Formula, Symmetry, Case, Method, Remark, Isotropic ¹¹B hyperfine coupling constant [MHz], A_dip(¹¹B) (A∥ = A_iso + 2A_dip) [MHz], ¹¹B quadrupolar coupling constant CQ [MHz], Voronoi atomic spin population ρ [electrons]
h-boron nitride, P6_3/mmc, "C_{B}–H_{i} complex, at the measured lattice, charge +1, spin 1/2, about C3v symmetry, nucleus: B with 3 N at 1.43 to 1.47 Å, 2.9 Å from the atom with the most spin, mean of 6 alike", DD-PBE0 on HSE06 geometries, this charge is never the stable one, -6.33, 1.01, 3.58, -0.001